DFT results

amorphous SiO2 with 4.1 OH per nm², C atom (in C6H16N, which has no bond to the surface; bonded to 3 H and C; one of 3 alike) of reacted NEt3 (turned into C6H16N (with H from the slab, with no bond to the surface)), coverage 0.69 per nm² / PBEsol ΔSCF on r2SCAN+rVV10 geometries (remark: its lab check passed, but had no case like this; one small patch, and a learned potential made the glass; the surface is metastable, as it has a lower form; other products may be lower) / core-level C 1s binding energy (from the vacuum level of the adsorbate-free surface, calibrated to one measured line) 290.82 eV